DFT results

PBE+D3 run on Ca2SnTeO6 in C2/m, (001) in-plane biaxial strain of +1.5%, no out-of-plane cell relaxation finished: calculated band gap = 1.23 eV
PBE0@PBE run on aluminum arsenate (AlAsO4) in I-4, with the lattice vectors of AlPO4 finished: calculated band gap = 7.07 eV
HSE06@PBE run on pyrite-type magnesium ditelluride, under biaxial strain of +3% in the (111) plane finished: calculated band gap = 1.78 eV
LDA run on Li2PbMgP2O8 in P-3, +1.6% uniaxial strain along [11-20] finished: calculated band gap = 4.59 eV
HSE06@PBE run on GaAlB2N4 in Amm2, +1% uniaxial strain along [100] finished: calculated band gap = 4.52 eV
r²SCAN run on PtNiCuAl3 in P4mm finished: calculated band gap = 0.00 eV
GLLB-SC run on ordered Si0.5Ge2.5N4 in R-3m finished: calculated band gap = 3.91 eV
LDA run on GaB3N4 in Imm2, at 3 GPa finished: calculated band gap = 1.06 eV